Calculated properties

When Ni substituting for Si at the (101) twin boundary in MnP-type NiSi (one antisite atom per 1.01 nm²) is calculated with PBEsol (remark: not checked against measurements; the antisite atom relaxes over 1 Å off that site), the energy change on moving the solute from a substitutional site in bulk NiSi to the most stable segregation site is -0.11 eV.